Computed values

Within rev-vdW-DF2//r2SCAN+rVV10, the reaction O-H* + Ga(NMe2)3 → O-Ga(NMe2)2* + HNMe2 (first ligand exchange) on hydroxylated α-Al₂O₃(0001) with 15.3 bridging OH per nm² (A_cell = 1.37 nm²) (remark: r2SCAN+rVV10 missed its lab check on barriers; a lower path may exist) is found to have an activation barrier (from the adsorbed state) of 0.60 eV and a transition-state energy (relative to the separated reactants) of -0.95 eV.